Computed values

Q: What does MACE-MPA-0 (machine-learned potential) give for ecandrewsite (ZnTiO3) (under biaxial strain of +2.4% in the (11-20) plane)?
A: The volume per atom is 11.0 Å³ per atom.

Task: estimate the PET-OMAD-S (machine-learned potential) result for InGaAsSb (Pmm2, orthorhombic) (under biaxial strain of +0.75% in the (001) plane).
Answer: volume per atom 28.6 Å³ per atom

Task: estimate the PBE+D3(BJ) result for WReS3Se (P3m1, trigonal).
Answer: volume per atom 18.0 Å³ per atom

Task: estimate the PBEsol result for Sn2SeTe (P4/mmm, tetragonal) (under biaxial strain of +1.5% in the (100) plane).
Answer: volume per atom 29.4 Å³ per atom